DFT results

r²SCAN+rVV10 predicts that a free-standing (001) film of 6 cation layers cut from polar orthorhombic (Pca21) ZrO2 (polar axis c, with 2 H2O taken up on each face and 1 × (H⁺ taken off on the positive face and H⁺ added on the negative face) per 27 Å² cell) (remark: not checked against measurements) has a mean cation Bader charge Q_B in cation layer 1 from the positively polarised surface of 2.69 e, a mean cation Bader charge Q_B in cation layer 2 from the positively polarised surface of 2.68 e, a mean cation Bader charge Q_B in cation layer 3 from the positively polarised surface of 2.68 e, a mean cation Bader charge Q_B in cation layer 4 from the positively polarised surface of 2.68 e, a mean cation Bader charge Q_B in cation layer 5 from the positively polarised surface of 2.68 e and a mean cation Bader charge Q_B in cation layer 6 from the positively polarised surface of 2.69 e.

r²SCAN+rVV10 predicts that a substrate-free Hf0.5Zr0.5O2 film with a thickness of 7 cation layers, cut parallel to the (001) plane of the polar Pca21 crystal (alternately stacked Hf and Zr planes, polar direction parallel to c, bare faces designated by the polarization of the bulk-truncated slab) (remark: not checked against measurements; the film left that phase as it relaxed, and what it became depends on the search) has a mean cation Bader charge Q_B in cation layer 1 from the positively polarised surface of 2.59 e, a mean cation Bader charge Q_B in cation layer 2 from the positively polarised surface of 2.65 e, a mean cation Bader charge Q_B in cation layer 3 from the positively polarised surface of 2.65 e, a mean cation Bader charge Q_B in cation layer 4 from the positively polarised surface of 2.66 e, a mean cation Bader charge Q_B in cation layer 5 from the positively polarised surface of 2.66 e and a mean cation Bader charge Q_B in cation layer 6 from the positively polarised surface of 2.66 e.

r²SCAN+rVV10 predicts that a substrate-free HfO2 film with a thickness of 8 cation layers, cut parallel to the (011) plane of the polar Pca21 crystal (P ∥ c, 3 H2O(ads) per face, 37 Å² cell) (remark: not checked against measurements) has a mean cation Bader charge Q_B in cation layer 1 from the positively polarised surface of 2.66 e, a mean cation Bader charge Q_B in cation layer 2 from the positively polarised surface of 2.66 e, a mean cation Bader charge Q_B in cation layer 3 from the positively polarised surface of 2.66 e, a mean cation Bader charge Q_B in cation layer 4 from the positively polarised surface of 2.66 e, a mean cation Bader charge Q_B in cation layer 5 from the positively polarised surface of 2.66 e and a mean cation Bader charge Q_B in cation layer 6 from the positively polarised surface of 2.66 e.